Calculated properties

Within optB88-vdW//r²SCAN+rVV10, the reaction Ru(tmm)(CO)3 → Ru(tmm)(CO)2* + CO* (Ru(tmm)(CO)3 = tricarbonyl(trimethylenemethane)ruthenium) at a full inhibitor layer of ethanol (bound by EtOH → C2H5O* + ½ H2; 4.7 per nm²), less one molecule per cell, on Cu(111) (clean surface) (1.48 nm² supercell) (remark: not checked against measurements; the inhibitors move aside, over an unknown barrier; the top may be a constrained point on the way into the layer) is found to have a transition-state energy referenced to the reactants at infinite separation of 0.73 eV and an E_TS(inhibited) − E_TS(uninhibited), each at its best site of 0.77 eV. the gas-phase reaction Hf(N(CH3)2)3Cp → Hf(CH3NCH2)(N(CH3)2)Cp + HN(CH3)2 was studied in ωB97M(2)//PBE0-D3(BJ) (remark: not checked against measurements), where its molar reaction enthalpy at 298 K equals 220.1 kJ mol⁻¹. a free-standing (111) film of 5 cation layers cut from monoclinic (P21/c) Hf0.5Zr0.5O2 (Hf and Zr in alternate planes, with 4 × (O replaced by NH) on each face per 49 Å² cell) was studied in PBEsol on r²SCAN+rVV10 geometries (remark: not checked against measurements), where its surface energy γ (mean of both faces, relative to the crystal and free NH3 and H2O at 0 K) equals 2.7 J/m2, its excess energy over the bulk monoclinic (P21/c) polymorph and free NH3 and H2O molecules at 0 K equals 811.0 meV per cation and its reaction energy relative to the bare film per O replaced by NH, with NH3 consumed and H2O released (negative if favorable) equals 1.004 eV. The reaction [C8H17S]* + Mo(CO)6 → [C8H17S]Mo(CO)5* + CO at a full inhibitor layer of 1-octanethiol (bound by OctSH + OH* → C8H17S* + H2O; 4.5 per nm²), less one molecule per cell, on a-Al2O3 slab with 7.2 surface OH per nm² (A = 1.11 nm², P = 10 Pa) was studied in transition-state theory on HSE06-D3(BJ)//r²SCAN+rVV10 (remark: not checked against measurements; an unconfirmed saddle; one patch of a glass that a learned potential made; the slab has a lower form; with estimated vibrations), where its log10 of the site-normalized net reaction rate in s⁻¹ at 150 °C, with competing channels neglected equals -27.9, its log10 of the site-normalized net reaction rate in s⁻¹ at 250 °C, with competing channels neglected equals -22.7 and its log10 of the site-normalized net reaction rate in s⁻¹ at 350 °C, with competing channels neglected equals -19.0. Within LAK on r²SCAN geometries, an O atom (of a hydroxyl; neighbours Zn at 2.01 Å (which has 4 O), Zn at 2.12 Å (4 O), In at 2.34 Å (5 O); H at 0.972 Å; 0.97 Å from the defect) at interstitial H (charge -1; as a hydroxyl; nearest metals Zn at 2.4 Å, Zn at 2.6 Å, In at 2.7 Å, In at 2.7 Å and Zn at 2.8 Å) in amorphous In-Ga-Zn-O (In:Ga:Zn = 2:1:3) (remark: such values missed their lab check; a learned potential made the glass; it may ionize in a larger cell; metals trap two of the electrons, and in HSE06 such forms are almost never as stable as charge +1; includes a lasting rearrangement of the glass) is found to have a ¹⁷O NMR quadrupolar coupling parameter C_Q of -5.90 MHz and an EFG asymmetry parameter η of 0.34. SiCl(ads) on the mixed Sc–Si termination of ScSi(010) (unit cell edges c < a < b) was studied in optB88-vdW//rev-vdW-DF2 (remark: the same calculation in rev-vdW-DF2 missed its lab check; a bond is so stretched that an adsorbate may be little more than its pieces), where its formation energy w.r.t. SiH4(g) + HCl(g) + H2(g) equals -2.06 eV. the gas-phase reaction BMe2(O2CH) → BHMe2 + CO2 was studied in ωB97M-V//PBE0-D3(BJ) (remark: not checked against measurements), where its ΔH‡_298K for a single step equals 143.7 kJ mol⁻¹, its Gibbs activation energy of the one-step reaction at 298 K and 1 bar equals 140 kJ mol⁻¹, its Gibbs activation energy of the one-step reaction at 500 K and 1 bar equals 138 kJ mol⁻¹ and its Gibbs activation energy of the one-step reaction at 700 K and 1 bar equals 136 kJ mol⁻¹. Within transition-state theory on ωB97M-V//r²SCAN+rVV10, the reaction O-H* + GeCl4 → O-GeCl3* + HCl on a-SiO2 slab with 4.1 surface OH per nm² (A = 1.45 nm², P = 10 Pa) (remark: r2SCAN+rVV10 missed its lab check on sticking probabilities; a higher saddle may lie on the way; one patch of a glass that a learned potential made; the adsorbed and transition states count from slightly different forms of the surface; the slab has a lower form) is found to have an Arrhenius activation energy of the surface reaction starting from the adsorbed state at 250 °C of 1.03 eV and a log10 k_fwd (k_fwd in s⁻¹, adsorbed reactant) at 250 °C of 1.6.